DFT results

the ALD surface step Ti(N(CH₃)₂)* → Ti* + N(CH₃)₂* on the N/Ti-terminated TiN(100) slab was studied in RPBE//rev-vdW-DF2 (remark: this method puts whole depositions too far uphill), where its surface reaction energy ΔE, each adsorbate in its own cell equals 1.11 eV.
Within RPBE, Au self-diffusion along the Σ7 (321)[-111] symmetric tilt grain boundary in fcc Au (remark: the same calculation in r2SCAN missed its lab check) is found to have a Q ∥ [1̄11] (incl. any defect formation) of 0.40 eV and a Q ∥ [14̄5] (incl. any defect formation) of 0.59 eV.
Within DFT-PBEsol, a cluster of 4 W atoms on a WSe₂ monolayer (putative global minimum, unreacted with the surface) (remark: the same calculation in r2SCAN+rVV10 missed its lab check; rests on an intact structure that is metastable against reacting with the surface) is found to have a cluster binding energy per atom vs. separated adatoms on the surface (positive = bound) of 3.62 eV, a detachment energy of one atom to an isolated adatom of 5.73 eV and an energy required to break up into separate 2- and 2-atom clusters on the surface of 6.50 eV.
the dissociation of CHF₂CN into CF₂CN and H in the gas phase (parent molecule: difluoroacetonitrile) was studied in CCSD(T)//ωB97X-D3(BJ) (remark: not checked against measurements), where its 0 K bond dissociation energy equals 4.16 eV.
Within rev-vdW-DF2, *BH₃ → *BH₂ + *H on Mo(110) predosed with oxygen to 8.0 atoms nm⁻² (periodic surface cell of 1.12 square nanometres) (remark: this method missed its lab check on clean surfaces' barriers) is found to have an ETS − E(separately adsorbed products) of 0.43 eV and a transition-state destabilization relative to the clean surface, both energies referenced to the gas (positive = less stable) of 0.76 eV.
the prereaction adduct in the vapor-phase silylation NbF₅ + SiH₂Cl₂ → Nb(SiHCl₂)F₄ + HF (multiplicity = 1) was studied in ωB97X-D3(BJ), where its distance between the H and F atoms that become bonded in the reaction equals 2.73 Å and its H-F Mayer bond order (bond formed by the reaction) equals 0.00.
a neutral Ba atom interacting with a neutral Hf atom in vacuum (b = 0 trajectory on the lowest electronic state found, as a function of relative translational energy) was studied in scalar-relativistic r²SCAN (remark: not checked against measurements), where its apsis of the collision at 1000 eV equals 0.750 Å and its apsis of the collision at 3000 eV equals 0.554 Å.
Within HSE06 on r²SCAN geometries, a Ga atom (with a share of the trapped electrons; neighbours O at 1.87, 1.91, 2.09 and 2.10 Å; nearest metal Zn at 2.50 Å; 1.81 Å from the defect) at an O vacancy (charge 0; the missing O was bonded to 1 Ga and 3 Zn; nearest metals Zn at 1.7 Å, Ga at 1.8 Å, Zn at 2.2 Å, Zn at 3.3 Å and Zn at 3.5 Å) in low-density amorphous structure of InGaZnO₄ at 5.53 grams per cubic centimetre (remark: such values missed their lab check; a learned potential made the glass; the sign means little, as η is near 1) is found to have a nuclear quadrupole coupling constant C_Q of ⁷¹Ga of 15.1 MHz and an asymmetry ηQ of the quadrupole coupling tensor of 0.95.
The reaction Ge-O + H2 → Ge-H + H-O of one molecule with one Ge-O bond in a-GeO₂ (single typical site: bond length 1.75 Å, Ge under attack with 4 O neighbors, departing O with 2 Ge neighbors and a bond angle of 132°) was studied in r²SCAN+rVV10 (remark: a learned potential made the glass; reducing the cations instead may be far more favourable), where its zero-point correction to ETS, with the free gas and the empty glass as reference equals 0.09 eV and its change in zero-point energy on reaction (from the free molecule and the empty glass) equals 0.24 eV.
The etch step CF3I(g) → CF3 (on 2 Mg and 1 O) + I (on 2 Mg) (CF3I breaking its C-I bond) on bare (100)-oriented MgO substrate (lateral cell size: 1.41 nm²) was studied in HSE06-D3(BJ)//r²SCAN+rVV10, where its theoretical HOMO–LUMO gap of the thin slab before the step, including surface states equals 4.87 eV, its slab HOMO energy vs. vacuum before the reaction step equals -6.11 eV, its slab conduction band minimum (CBM) including surface states, relative to vacuum, before reaction equals -1.24 eV, its theoretical band gap of the thin slab at the transition state, including surface states equals 2.07 eV and its theoretical gap between the highest occupied and lowest unoccupied levels of the thin slab with adsorbed products, including surface states equals 3.25 eV.
a shorted MIM capacitor with a wurtzite Al₀.₆₇Sc₀.₃₃N(0001) dielectric and Al(111) electrodes (8 cation planes thick, ordered alloy with zigzag chains of the rarer cation, fcc Al strained to fit the film, abrupt single-domain model, with 2/3 N added for each outermost cation at its top interface, polarized away from the top interface) was studied in PBEsol on r²SCAN+rVV10 geometries (remark: not checked against measurements; an electrode reconstructed), where its out-of-plane electric field in the film (negative when opposite to the polarization) equals 0.4 MV/cm.
Cl on O's site in amorphous In-Ga-Zn oxide (In:Ga:Zn = 1:1:4) (mean over sites, Fermi level at the conduction band minimum, against ½Cl2 and ½O2) was studied in HISS (remark: a learned potential made the glass; not checked against measurements; some of its traps are shallow in r2SCAN, and may ionise in a larger cell), where its E^f (q = -1) equals 2.69 eV.